ordered Ga0.25Al1.75O3(10-11) surface (#148), top layer 4 O, then GaAl3, from the bulk band edges
functional: HSE
CBM depth below vacuum: 0.57 eV

β′-molybdenum(VI) oxide(001) surface, top layer a half-occupied layer of O, then Mo2O3, O, O, Mo2O3 and 4 O, from the bulk band edges
functional: HSE
CBM depth below vacuum: 6.07 eV
experimental value: MoO3 (Pnma): electron affinity = 6.4 eV

trigonal yttrium oxyfluoride(0001) surface, top layer F, then Y, from the bulk band edges
functional: r²SCAN
CBM depth below vacuum: 1.31 eV

C3H9F6N3O2V2(110) surface (#17), top layer HF, then HF and H2F, from the bulk band edges
functional: HSE
CBM depth below vacuum: 2.97 eV